At the HSE06 level, In3BSb4 [P4/mmm] (remark: doubtful) shows an electronic density of states near the Fermi level (within about 0.2 eV) of 0.411 states/eV per atom. At the GGA-PBEsol level, Rb2NiH4 [I4/mmm] (remark: without LO-TO splitting) shows a maximum zone-center phonon frequency (no LO-TO splitting) of 1847 cm⁻¹.